Simulation summary

* F⁻-induced Si–N bond scission in SiF3-NHSiH3 (a cluster representing silicon nitride) in water, extra explicit waters: 3, etchant: 1 M, mechanism: associative: ωB97M-V/SMD//B3LYP-D4 (remark: this method missed its lab check) Gibbs free energy of the reactant complex relative to the separated reactants at 25 °C 21.0 kJ/mol, free energy of intermediate 1 (adduct) at 25 °C with respect to the separated reactants -32.5 kJ/mol, Gibbs energy of the Si–O bond-forming transition state (TS2) at 25 °C measured from the reactants at infinite separation -0.7 kJ/mol, ΔG(IM2) relative to isolated reactants (adduct, T = 25 °C) -3.6 kJ/mol, Gibbs energy ΔG of transition state 3 (involving 2 hydrogen transfers) at 25 °C referenced to the reactants at infinite separation 17.2 kJ/mol, Gibbs energy of the third reaction intermediate (adduct) minus the summed Gibbs energies of the individual reactants at 25 °C -53.1 kJ/mol
* aqueous cleavage of the Si-Si bond of SiH3-SiH3 (a cluster model of silicon) by HF2⁻ with NH4⁺, reactants plus 3 explicit H2O, preformed etchant complex conc. 1 M, associative mechanism: B3LYP-D4/C-PCM (remark: this method missed its lab check) Gibbs free energy increase at 25 °C between the two points that define the ωB97M-V barrier 131.9 kJ/mol
* Ir(111) surface with a 1/4 ML (2×2) oxygen overlayer in fcc hollow sites, surface Ir atom (bonded to H and 9 Ir, and to Si of the adsorbate; 1.1 Å below the adsorbate-free surface's top heavy atom; one of 2 alike) beside reacted SiH3(NiPr2) (split into C6H14NSi (on Ir and O), 2 × H (on Ir) and OH (with O from the slab, with no bond to the surface)), areal coverage of 0.98 per square nanometer: RPBE ΔSCF on r2SCAN+rVV10 geometries (remark: its lab check passed, but had no case like this; other products may be lower) Ir 4f7/2 core-level binding energy (CLBE, Fermi-level reference, aligned to one measured peak) 60.63 eV, XPS chemical shift of Ir 4f7/2 from the substrate component -0.18 eV
* Sb adatom on freestanding 1H-MoS2 (monolayer) with one Mo atom substituted by Nb, landing site, 81 atoms in the sheet supercell: HSE06+rVV10 on r2SCAN+rVV10 geometries highest occupied level relative to vacuum on the atom side -5.94 eV, ε_LUMO relative to E_vac on the atom's side -4.47 eV